Formula & Space group & Functional & Volumetric mass density [g/cm³] & Cohesive energy Ec [eV atom⁻¹] \\
\hline
NaBeH3 & Pm-3m & r2SCAN meta-GGA & 1.58 & 2.49 \\